When thermal ALD of Ni on Ni(111) using sequential pulses of Ni(acac)2, O2 and NH3 (doses: 10 Pa for 2 s then 100 Pa for 10 s then 100 Pa for 10 s, with 5 s purges, acac: acetylacetonate) is calculated with a mean-field microkinetic model on rev-vdW-DF2 (worse than guessing on published processes) (remark: this model missed its lab check; may miss an oxide, with no Hubbard U; the model has no sink for the precursor's carbon, so any that stays limits growth; saturation is unsure, as dense layers rebuild the surface; the precursor may go on decomposing, so the real window may end far lower; the film may be impure), the minimum ALD-window substrate temperature (50–400 °C scanned) is 175 °C.

We ran a mean-field microkinetic model on RPBE//rev-vdW-DF2 (worse than guessing on published processes) on thermal atomic layer deposition of ruthenium on Ru(10-11) with (ethylbenzene)(1,3-butadiene)ruthenium (EBBDRu) as the precursor and O3 as the co-reactant (doses: 10 Pa for 2 s then 100 Pa for 10 s, with 5 s purges, PhEt: ethylbenzene) (remark: this model missed its lab check; the precursor already loosens a ligand as it lands; the model has no sink for the precursor's carbon, so any that stays limits growth; saturation is unsure, as dense layers rebuild the surface; near this end, the lack of growth may be false, as a ligand can't leave in the model) and found that its minimum ALD-window substrate temperature (50–400 °C scanned) is 200 °C.